crystal  case  method  remark  result
Ar/h-BN (one atom on a free-standing monolayer with a single B vacancy)  -  r2SCAN+rVV10  r2SCAN+rVV10 missed its lab check on the few such cases measured  energy at the translocation transition state relative to the isolated gas species and membrane 5.37 eV; physical adsorption energy (negative = energetically favorable) -0.101 eV; permeation barrier from the physisorbed state 5.47 eV
one Xe atom on free-standing graphene with a six-atom hole (one ring) whose 6 rim atoms each carry one H  -  r2SCAN+rVV10  r2SCAN+rVV10 missed its lab check on the few such cases measured  energy at the translocation transition state relative to the isolated gas species and membrane 4.20 eV; physical adsorption energy (negative = energetically favorable) -0.208 eV; permeation barrier from the physisorbed state 4.40 eV
one He atom on free-standing monolayer h-BN with a six-atom hole (one ring) whose 6 rim atoms each carry one H  -  rev-vdW-DF2 on r2SCAN+rVV10 geometries  r2SCAN+rVV10 missed its lab check on the few such cases measured; partly strain, at r2SCAN+rVV10's lattice constant  energy at the translocation transition state relative to the isolated gas species and membrane 0.47 eV; permeation barrier from the physisorbed state 0.49 eV
one Ne atom on free-standing graphene with a six-atom hole (one ring) whose 6 rim atoms each carry one H  -  RPBE-D3(0) on r2SCAN+rVV10 geometries  r2SCAN+rVV10 missed its lab check on the few such cases measured; partly strain, at r2SCAN+rVV10's lattice constant  energy at the translocation transition state relative to the isolated gas species and membrane 0.77 eV; permeation barrier from the physisorbed state 0.82 eV
one Kr atom on free-standing graphene with a six-atom hole (one ring) whose 6 rim atoms are replaced by N  -  r2SCAN+rVV10  r2SCAN+rVV10 missed its lab check on the few such cases measured  energy at the translocation transition state relative to the isolated gas species and membrane 1.15 eV; physical adsorption energy (negative = energetically favorable) -0.189 eV; permeation barrier from the physisorbed state 1.34 eV
one H2 molecule on free-standing pristine hexagonal bilayer SiO2  -  r2SCAN+rVV10  r2SCAN+rVV10 missed its lab check on the few such cases measured  energy at the translocation transition state relative to the isolated gas species and membrane 0.164 eV; physical adsorption energy (negative = energetically favorable) -0.045 eV; energy in the potential well inside the pore with respect to the isolated gas species -0.123 eV; permeation barrier from the physisorbed state 0.21 eV; overall permeation barrier measured from the well inside the opening 0.287 eV
single H2O molecule on freestanding graphene with a pore formed by removing two fused rings (ten carbons) and capping each of the 8 edge atoms with one H  -  HSE06-D3(BJ) on r2SCAN+rVV10 geometries  r2SCAN+rVV10 missed its lab check on the few such cases measured; partly strain, at r2SCAN+rVV10's lattice constant  energy at the translocation transition state relative to the isolated gas species and membrane 0.008 eV; permeation barrier from the physisorbed state 0.328 eV
one Ar atom on free-standing graphene with a single C vacancy  -  HSE06-D3(BJ) on r2SCAN+rVV10 geometries  r2SCAN+rVV10 missed its lab check on the few such cases measured; partly strain, at r2SCAN+rVV10's lattice constant  energy at the translocation transition state relative to the isolated gas species and membrane 9.27 eV; permeation barrier from the physisorbed state 9.37 eV
single He atom on freestanding pristine hexagonal 2L-SiO2  -  HSE06-D3(BJ) on r2SCAN+rVV10 geometries  r2SCAN+rVV10 missed its lab check on the few such cases measured; partly strain, at r2SCAN+rVV10's lattice constant  energy at the translocation transition state relative to the isolated gas species and membrane 0.096 eV; permeation barrier from the physisorbed state 0.122 eV; overall permeation barrier measured from the well inside the opening 0.121 eV
one Ar atom on free-standing monolayer 1H-WS2 with two S vacancies, one in each face and as close as they can be  -  r2SCAN+rVV10  r2SCAN+rVV10 missed its lab check on the few such cases measured; bonds of the sheet break open; new bonds form within the sheet; an electronic state is unsure  energy at the translocation transition state relative to the isolated gas species and membrane 7.79 eV; permeation barrier from the physisorbed state 7.94 eV
one H2O molecule on free-standing monolayer h-BN with a ten-atom hole (two fused rings) whose 8 rim atoms each carry one H  the relaxed defect's two sides differ, and one is called the upper  r2SCAN+rVV10  r2SCAN+rVV10 missed its lab check on the few such cases measured; bonds of the sheet break open; the molecule pulls one of the sheet's atoms from its place; H2 comes free of the sheet; one such state, which may not be the lowest  energy relative to the free gas (dissociated) -0.96 eV
one He atom on unsupported monolayer graphene containing a six-atom ring vacancy with substitutional O at its 6 edge sites  -  r2SCAN+rVV10  r2SCAN+rVV10 missed its lab check on the few such cases measured  energy at the translocation transition state relative to the isolated gas species and membrane 0.007 eV; physical adsorption energy (negative = energetically favorable) -0.017 eV; permeation barrier from the physisorbed state 0.024 eV
one H2 molecule on free-standing monolayer 1H-WS2 with one S vacancy in the upper face  -  r2SCAN+rVV10  r2SCAN+rVV10 missed its lab check on the few such cases measured; one such state, which may not be the lowest  energy relative to the free gas (dissociated and chemisorbed) -0.31 eV
one Ne atom + pristine 1L-MoSe2 (1H phase, no substrate)  -  HSE06-D3(BJ) on r2SCAN+rVV10 geometries  r2SCAN+rVV10 missed its lab check on the few such cases measured; partly strain, at r2SCAN+rVV10's lattice constant  energy at the translocation transition state relative to the isolated gas species and membrane 7.23 eV; permeation barrier from the physisorbed state 7.27 eV; overall permeation barrier measured from the well inside the opening 0.129 eV
one He atom on free-standing pristine monolayer 1H-MoS2  -  RPBE-D3(0) on r2SCAN+rVV10 geometries  r2SCAN+rVV10 missed its lab check on the few such cases measured; partly strain, at r2SCAN+rVV10's lattice constant  energy at the translocation transition state relative to the isolated gas species and membrane 5.52 eV; permeation barrier from the physisorbed state 5.54 eV
one Ne atom on free-standing monolayer h-BN with a divacancy  -  rev-vdW-DF2 on r2SCAN+rVV10 geometries  r2SCAN+rVV10 missed its lab check on the few such cases measured; bonds of the sheet break open; partly strain, at r2SCAN+rVV10's lattice constant  energy at the translocation transition state relative to the isolated gas species and membrane 3.27 eV; permeation barrier from the physisorbed state 3.31 eV; overall permeation barrier measured from the well inside the opening 3.31 eV
one H2O molecule on free-standing pristine monolayer InSe  -  RPBE-D3(0) on r2SCAN+rVV10 geometries  r2SCAN+rVV10 missed its lab check on the few such cases measured; an electronic state is unsure  energy in the potential well inside the pore with respect to the isolated gas species 1.07 eV
one Ne atom on free-standing monolayer 1H-MoS2 with one Mo vacancy  -  rev-vdW-DF2 on r2SCAN+rVV10 geometries  r2SCAN+rVV10 missed its lab check on the few such cases measured; partly strain, at r2SCAN+rVV10's lattice constant  energy at the translocation transition state relative to the isolated gas species and membrane 2.39 eV; permeation barrier from the physisorbed state 2.43 eV; overall permeation barrier measured from the well inside the opening 0.62 eV
one N2 molecule on free-standing monolayer 1H-MoS2 with one Mo vacancy  -  rev-vdW-DF2 on r2SCAN+rVV10 geometries  r2SCAN+rVV10 missed its lab check on the few such cases measured; one such state, which may not be the lowest  energy relative to the free gas (chemisorbed) 2.55 eV
one H2 molecule on free-standing monolayer 1H-WSe2 with one Se vacancy in the upper face  -  rev-vdW-DF2 on r2SCAN+rVV10 geometries  r2SCAN+rVV10 missed its lab check on the few such cases measured; one such state, which may not be the lowest  energy relative to the free gas (dissociated and chemisorbed) -0.48 eV
one Xe atom on free-standing monolayer h-BN with a six-atom hole (one ring) whose 6 rim atoms each carry one H  -  r2SCAN+rVV10  r2SCAN+rVV10 missed its lab check on the few such cases measured  energy at the translocation transition state relative to the isolated gas species and membrane 2.87 eV; physical adsorption energy (negative = energetically favorable) -0.170 eV; permeation barrier from the physisorbed state 3.04 eV
single Kr atom on freestanding pristine hexagonal 2L-SiO2  -  RPBE-D3(0) on r2SCAN+rVV10 geometries  r2SCAN+rVV10 missed its lab check on the few such cases measured; partly strain, at r2SCAN+rVV10's lattice constant  energy at the translocation transition state relative to the isolated gas species and membrane 2.22 eV; permeation barrier from the physisorbed state 2.35 eV; overall permeation barrier measured from the well inside the opening 1.70 eV